Calculated properties

Calculations on a Ga dangling bond (backed by three N) with added H near the interface of SiO2 on the polar faces of Al0.25Ga0.75N (0.5 Å from interface 1 on the Al$_{0.25}$Ga$_{0.75}$N side, metal-face Al$_{0.25}$Ga$_{0.75}$N(0001) in contact with SiO$_{2}$) with r²SCAN (remark: one site in one model; a lower structure may be missing; the passivant doesn't stay bonded at the defect; the defect moves or rebonds away from this site; not checked against measurements) yield a binding energy (positive if bound) relative to interstitial H 4.8 Å into the Al0.25Ga0.75N (Fermi level at the VBM of Al0.25Ga0.75N) of 0.78 eV.